With DFT-r2SCAN, we obtain for the (001) surface of Sr2GeO4 (space group I4/mmm) a γ_surf of 0.68 J m-2. Calculations on Pr2GeAs (space group Cmcm) (face: (0 1 0)) with DFT-r2SCAN yield a surface energy of the most stable (010) termination of 0.76 J m-2 and a Φ_(010) (most stable termination) of 3.48 eV. With DFT-r2SCAN, we obtain for YIn7N8 (space group Cm) a D_calc of 6.56 g/cm³, a decomposition energy ΔEd (compound minus competing phases) of 41 meV/atom and an E_coh per atom of 3.99 eV atom⁻¹. With DFT-r2SCAN, we obtain for Tl2GeO3 (space group Cmc21) a D_calc of 7.79 g/cm³, a decomposition energy ΔEd (compound minus competing phases) of 21 meV/atom and an E_coh per atom of 4.05 eV atom⁻¹. Calculations on iridium ditelluride (IrTe2) (space group C2/m) with DFT-r2SCAN yield a K0 of 95 GPa. Measurements on IrTe2 (P-3m1) find a bulk modulus of 126 GPa. With DFT-r2SCAN, we obtain for the (110) surface of Zr2Be3Si (space group Fmmm) a γ_surf of 2.29 J m-2. Calculations on the (103) surface of NaYS4 (space group P4/nbm) with r2SCAN+rVV10 yield a γ_surf of 0.68 J m-2. Calculations on the (10-11) surface of hexagonal Sc3In (space group P63/mmc) with DFT-r2SCAN yield a γ_surf of 1.41 J m-2. With DFT-r2SCAN, we obtain for a H interstitial defect in Sc3PS2 (space group Immm) an E_bind (single H interstitial) of -0.91 eV, an effective volume of one added hydrogen atom of 4.7 Å^3 and a H-induced change in net cell magnetic moment (one atom added) of 0.00 μB. With DFT-r2SCAN, we obtain for SrCd3O4(101) surface (space group C2/m) a γ_surf of 0.71 J m-2. Calculations on SrTbF5 (space group C2/c) with DFT-r2SCAN (remark: 4f moments left out) yield a magnetization M of 0.00 Bohr magnetons per atom. With DFT-r2SCAN, we obtain for Mn2ZnN (space group Cmcm) a max. atomic moment of 3.16 μB, a saturation magnetisation μ_0M_s of 0.00 T, a magnitude of the spin polarization at the Fermi level of 0.00 % and an energy of the lowest non-ferromagnetic order relative to the ferromagnetic state of -218 meV per magnetic atom. Calculations on the (012) surface of HfMoN2 (space group Pnma) with DFT-r2SCAN yield a γ_surf of 2.33 J m-2. Calculations on Ba3N(11-20) surface (space group P63/mcm) with r2SCAN+rVV10 yield a γ_surf of 0.32 J m-2. With DFT-r2SCAN, we obtain for Ba16Cu32O31S(100) surface (space group Imm2) a γ_surf of 0.66 J m-2. Calculations on the (103) surface of Y3InO6 (space group P1) with DFT-r2SCAN yield a γ_surf of 1.33 J m-2.